- ZnSO₄ [Cmcm, no. 63]: r2SCAN+U B_0 79 GPa
- Ba₈In₂Ga [C2/m, no. 12]: DFT (PBEsol) cell volume per atom 42 A^3/atom
- Sb₂P₃Te₉ [P2₁/c, no. 14]: r2SCAN+rVV10 cell volume per atom 32 A^3/atom
- LiZn₃Se₄ [I4̄2m, no. 121]: r2SCAN+rVV10 E_form -0.8 eV/atom
- Mg₂Ge₂As₃P [C2, no. 5], temperature: 600, bands: hse06, carriers: holes, doping: 19: strained cells' levels (r2SCAN, without spin-orbit coupling) deformation potential E_def of the valence band 1.7 eV
- chalcopyrite LiAlTe₂: r2SCAN meta-GGA phononic thermal conductivity κ_ph parallel to the crystallographic a axis at 300 K from the BTE at the r2SCAN level 6.39 W m⁻¹ K⁻¹, κ_ph(300 K) parallel to b from the Peierls–Boltzmann equation at the r²SCAN level 6.39 W m⁻¹ K⁻¹, c-axis κ_lat at 300 K from first-principles Boltzmann transport (r²SCAN) 8.63 W m⁻¹ K⁻¹, mean free path above which phonons carry half of the heat at 300 K (Boltzmann transport, r²SCAN) 112.6 nm, isotope-pure κ_ph at T = 300 K, averaged over directions (BTE, r2SCAN) 7.45 W m⁻¹ K⁻¹, four-phonon scattering fraction for heat-carrying modes at 300 K from the Boltzmann transport equation with r2SCAN 14.0 %
- Sc₃NiSn₂ [Pnma, no. 62]: r2SCAN+rVV10 density 5.70 g cm⁻³, E_hull (compound itself excluded from the hull) 43 meV atom⁻¹, atomization energy per atom 4.76 eV/atom, DOS at the Fermi level 0.40 per eV per atom
- CaBi₂Te₄ [R3̄m, no. 166]: HSEsol computed smallest direct gap 1.20 eV, computed SOC-corrected band gap 0.11 eV, density 6.83 g cm⁻³, E_hull (compound itself excluded from the hull) 25 meV atom⁻¹